crystal & system & theory & remark & infrared intensity (per cell, field normal to the surface) [km/mol] \\
\hline
H–Si(100)(2×1) with one Si–H bond per dimer atom & band of the skeletal bend at C bonded to two C and O (mixed with the skeletal bend at Ir bonded to four O and Si; the 4th highest in wavenumber of 4 such; 2 modes per cell) at the reacting site after the step Si-H* + Ir(acac)3 → Si-Ir(acac)2* + Hacac, A_cell = 1.2 nm² & r2SCAN+rVV10 & not checked against measurements; the product may have lower forms & 0.0 \\